First-principles data

Crystal; Symmetry; Theory; Calculated smallest direct gap [eV]
ZnNiC4N4; P4_2/mcm; hybrid DFT (HSE06); 5.401